At the SevenNet-0 (machine-learned potential) level, Nb4FeIr3 (space group I4/mmm) shows a volume per atom of 16.0 Å³ per atom.
According to PET-OMAD-S (machine-learned potential), Ag4WO5 (space group I4/m) has a volume per atom of 13.4 Å³ per atom.
According to r2SCAN, orthorhombic AlPd₂Pt (space group Fmmm) (uniaxial strain ∥ [100]: -1%) has a volume per atom of 14.7 Å³ per atom.
According to r2SCAN, orthorhombic CCrHfN (space group Fdd2) has a volume per atom of 10.8 Å³ per atom.